Calculated properties

With r²SCAN, we obtain for the recoil ejection of O from the surface of bare bixbyite Y2O3(111) (kick along the outward normal to the O atom, which has 4 O-Y bonds to the surface and lies 1.36 Å below the highest atom, 1.94 nm² cell at 0 K) a mean O–Y anchoring bond length, pre-kick of 2.34 Å, a q(O) of the kicked atom (Bader partitioning, before recoil) of -1.49 e and an average net atomic charge (Bader) per Y atom bonded to it before the recoil is applied of 2.17 e.